DFT results

* cubic AsGa (space group No. 216), interstitial F at the As core of the 30° Shockley partial, Burgers vector 1/6⟨112⟩, line along ⟨110⟩, glide plane (111), core structure: glide set, with its core atoms paired along the line, one defect per 16.0 Å of line: HSE06 on r2SCAN geometries (remark: not checked against measurements) thermodynamically stable defect charge state at the core, midgap Fermi level -1 e, most stable charge state in the bulk with the Fermi level at mid-gap -1 e, ε(+1/-1) − E_VBM in the bulk 0.23 eV
* interstitial Ni in amorphous LaAlO3, Fermi level in the centre of the gap: PBEsol on r2SCAN geometries (remark: not checked against measurements; a learned potential made the glass) energetically favored charge state 0.00 e
* hexagonal GaN (space group No. 186), interstitial Na at the threading edge (a-type) dislocation, Burgers vector 1/3⟨11-20⟩, line along [0001], glide plane (1-100), core structure: 8 ring, one defect per 10.4 Å of line: HSE06 on r2SCAN geometries (remark: not checked against measurements) thermodynamically stable defect charge state at the core, midgap Fermi level 1 e, most stable charge state in the bulk with the Fermi level at mid-gap 1 e, core-site defect level (+1/-1) above bulk E_v 2.20 eV
* cubic Si (space group No. 227), O on Si's site at the Lomer edge dislocation, Burgers vector 1/2⟨110⟩, line along ⟨110⟩, glide plane (001), core structure: 5/7 ring, one defect per 15.4 Å of line: HSE06 on r2SCAN geometries (remark: not checked against measurements; the crystal between the cell's cores is strongly sheared) thermodynamically stable defect charge state at the core, midgap Fermi level 0.00 e, most stable charge state in the bulk with the Fermi level at mid-gap 0.00 e, ε(0/-1) − E_VBM in the bulk 0.81 eV
* extra Ag atom in organosilicate glass (SiCOH), CH2 bridge fraction 25%, Fermi level in the centre of the gap: HSE06 on r2SCAN geometries (remark: not checked against measurements; the glass is a bond-switching model) energetically favored charge state 1 e
* an extra Mg atom in hydrogenated amorphous carbon (a-C:H) with 36% H, Fermi level at mid-gap: r2SCAN+rVV10 on r2SCAN geometries (remark: not checked against measurements; the glass is a bond-switching model; no lower charge was tried) energetically favored charge state 0.00 e
* an extra La atom in amorphous CaMgSi2O6, Fermi level at mid-gap: PBEsol on r2SCAN geometries (remark: not checked against measurements; a learned potential made the glass) energetically favored charge state 3 e
* interstitial Ir in amorphous MgSiO3, Fermi level in the centre of the gap: r2SCAN+rVV10 on r2SCAN geometries (remark: not checked against measurements; a learned potential made the glass) energetically favored charge state 0.00 e
* interstitial Ni in amorphous ZrSiO4, Fermi level in the centre of the gap: r2SCAN+rVV10 on r2SCAN geometries (remark: not checked against measurements; a learned potential made the glass) energetically favored charge state 2 e
* Ti-atom interstitial in amorphous SiCN:H film material with hydrogen concentration of 39 at.%, Fermi level in the centre of the gap: r2SCAN+rVV10 on r2SCAN geometries (remark: not checked against measurements; the glass is a bond-switching model; no lower charge was tried) energetically favored charge state 0.00 e
* interstitial Zn in amorphous Y2O3, Fermi level in the centre of the gap: HSE06 on r2SCAN geometries (remark: not checked against measurements; a learned potential made the glass) energetically favored charge state 2 e
* hexagonal CSi (space group No. 186), Si on C's site at the C core of the basal 30° Shockley partial, 4H polytype, Burgers vector 1/3⟨1-100⟩, line along ⟨11-20⟩, glide plane (0001), core structure: glide set, with its core atoms paired along the line, one defect per 12.3 Å of line: HSE06 on r2SCAN geometries (remark: not checked against measurements) thermodynamically stable defect charge state at the core, midgap Fermi level 0.00 e, most stable charge state in the bulk with the Fermi level at mid-gap 0.00 e, core-site defect level (+2/+1) above bulk E_v 0.58 eV, core-site defect level (+1/0) above bulk E_v 0.86 eV, core-site defect level (0/-1) above bulk E_v 2.29 eV, ε(+1/0) − E_VBM in the bulk 0.29 eV
* an extra Rh atom in amorphous La2O3, Fermi level at mid-gap: PBEsol on r2SCAN geometries (remark: not checked against measurements; a learned potential made the glass) energetically favored charge state 1 e
* extra iridium atom in organosilicate glass (SiCOH) in which every Si bears one methyl group, Fermi level in the centre of the gap: DFT-r2SCAN (remark: not checked against measurements; the glass is a bond-switching model) energetically favored charge state 0.00 e
* interstitial Ge in amorphous Ta2O5, Fermi level in the centre of the gap: PBEsol on r2SCAN geometries (remark: not checked against measurements; a learned potential made the glass) energetically favored charge state 4 e
* cubic AlSb (space group No. 216), Si on Al's site at the Sb core of the 30° Shockley partial, Burgers vector 1/6⟨112⟩, line along ⟨110⟩, glide plane (111), core structure: glide set, with its core atoms paired along the line, one defect per 17.5 Å of line: HSE06 on r2SCAN geometries (remark: not checked against measurements) thermodynamically stable defect charge state at the core, midgap Fermi level -1 e, most stable charge state in the bulk with the Fermi level at mid-gap 1 e, ε(+1/0) − E_VBM in the bulk 1.47 eV, ε(0/-1) − E_VBM in the bulk 1.53 eV
* interstitial Ag in amorphous InGaZnO4, Fermi level in the centre of the gap: DD-PBE0 on r2SCAN geometries (remark: not checked against measurements; a learned potential made the glass) energetically favored charge state 1 e
* interstitial La in amorphous In2O3, Fermi level in the centre of the gap: PBEsol on r2SCAN geometries (remark: not checked against measurements; a learned potential made the glass) energetically favored charge state 3 e
* added Ni atom in a-SiOCN (11% H), Fermi level in the centre of the gap: DD-PBE0 on r2SCAN geometries (remark: not checked against measurements; the glass is a bond-switching model) energetically favored charge state 1 e
* interstitial Ni in amorphous La2Hf2O7, Fermi level in the centre of the gap: r2SCAN+rVV10 on r2SCAN geometries (remark: not checked against measurements; a learned potential made the glass) energetically favored charge state 1 e
* interstitial Mo in amorphous As2Se3, Fermi level in the centre of the gap: PBEsol on r2SCAN geometries (remark: the same calculation in r2SCAN missed its lab check; a learned potential made the glass; no lower charge was tried; the guest binds to a flaw of the glass in some cells) energetically favored charge state 0.00 e
* an extra Ca atom in amorphous Si2N2O, Fermi level at mid-gap: PBEsol on r2SCAN geometries (remark: not checked against measurements; a learned potential made the glass; no lower charge was tried; the guest binds to a flaw of the glass in some cells) energetically favored charge state 0.00 e
* interstitial Zn in amorphous MgSiO3, Fermi level in the centre of the gap: DD-PBE0 on r2SCAN geometries (remark: not checked against measurements; a learned potential made the glass) energetically favored charge state 2 e
* additional Ni atom in porous low-k organosilicate (SiCOH) containing two CH3 groups for every three Si, Fermi level in the centre of the gap: PBEsol on r2SCAN geometries (remark: not checked against measurements; the glass is a bond-switching model; a higher charge may be more stable) energetically favored charge state 0.00 e
* extra Co atom in densified amorphous SiO2, Fermi level in the centre of the gap: DFT-r2SCAN (remark: not checked against measurements; the glass is a bond-switching model) energetically favored charge state 1 e
* single Ni interstitial in bond-switching amorphous SiO2 of ordinary density, Fermi level in the centre of the gap: DD-PBE0 on r2SCAN geometries (remark: not checked against measurements; the glass is a bond-switching model) energetically favored charge state 1 e
* cubic C (space group No. 227), interstitial Li at the 90° Shockley partial, Burgers vector 1/6⟨112⟩, line along ⟨110⟩, glide plane (111), core structure: glide set, with the double-period reconstruction, one defect per 10.1 Å of line: HSE06 on r2SCAN geometries (remark: not checked against measurements) thermodynamically stable defect charge state at the core, midgap Fermi level 1 e, most stable charge state in the bulk with the Fermi level at mid-gap 1 e, core-site defect level (+1/0) above bulk E_v 3.06 eV, core-site defect level (0/-1) above bulk E_v 4.19 eV, core-site defect level (-1/-2) above bulk E_v 4.74 eV
* interstitial Mn atom in OSG (SiCOH) with two methyl groups per three Si atoms, Fermi level in the centre of the gap: r2SCAN+rVV10 on r2SCAN geometries (remark: not checked against measurements; the glass is a bond-switching model; a higher charge may be more stable; no lower charge was tried) energetically favored charge state 1 e
* interstitial Ti in amorphous Si4O5N2, Fermi level in the centre of the gap: r2SCAN+rVV10 on r2SCAN geometries (remark: not checked against measurements; a learned potential made the glass; no lower charge was tried) energetically favored charge state 0.00 e
* interstitial Au in amorphous HfO2, Fermi level in the centre of the gap: DFT-r2SCAN (remark: not checked against measurements; a learned potential made the glass) energetically favored charge state 1 e
* one excess Ca atom in amorphous Si-rich silicon nitride (SiN) hydrogenated to 13 at.% H, Fermi level in the centre of the gap: DD-PBE0 on r2SCAN geometries (remark: not checked against measurements; the glass is a bond-switching model; no lower charge was tried) energetically favored charge state 0.00 e
* a-SiOₓ, x = 1.5, with a single Ag interstitial, Fermi level in the centre of the gap: DFT-r2SCAN (remark: not checked against measurements; the glass is a bond-switching model; charge or spin leaves the guest in some cells) energetically favored charge state 0.00 e